## monoclinic hafnium(IV) oxide (P21/c, No. 14), C–Sr complex (C_O–Sr_Hf), -2 charge state, on the oxygen site with 3 hafnium neighbors between 2.04 and 2.14 Å
r²SCAN results
Bader charge of Hf (one atom 2.4 Å from the defect's centre): 2.44 e
Bader charge of O (one atom 2.5 Å from the defect's centre): -1.29 e
Bader charge of Hf (one atom 2.5 Å from the defect's centre): 2.46 e
Bader charge of O (one atom 2.7 Å from the defect's centre): -1.29 e
Bader charge of O (one atom 2.8 Å from the defect's centre, the lower in value of 2 sorts there): -1.32 e
Bader charge of O (one atom 2.8 Å from the defect's centre, the higher in value of 2 sorts there): -1.18 e